## a-SiO₂ (1.4 free OH nm⁻²), etch step (*O)2Si(OH)2 + H2O(g) → (*O)Si(OH)3 + *OH (H2O breaking the Si-O back bond, with a neighbouring group of the surface as the proton's relay; once the site has reacted with 1 H2O), Si site with initial Si-O bond lengths of 1.61, 1.62, 1.63 and 1.63 Å, cleavage of the 1.63 Å bond, 1.45 nm² surface cell
r2SCAN+rVV10 results
remark: one patch of a glass that a learned potential made; one site of one small amorphous model; the surface is metastable, as it has a lower form
length of the new silicon–oxygen bond in the reaction product: 1.62 Å
product O–H bond length (shorter of the two newly formed bonds): 0.96 Å
equilibrium length of the longer new O-H bond in the product: 0.97 Å